Calculated properties

* rock-salt InP (Fm-3m), +0.5% (110) biaxial strain: vdW-DF-C09 theoretical band gap 0.0 eV [experiment: unstrained InP (phase not stated): band gap 1.34 eV (ion-implanted)]
* BaSbAsO₆ (P312), external pressure of 8 GPa: DD-r2SCANH theoretical band gap 7.0 eV